DFT (r2SCAN) predicts that Zr6Rh5Ir [Immm] has a DOS(EF) of 0.80 per eV per atom.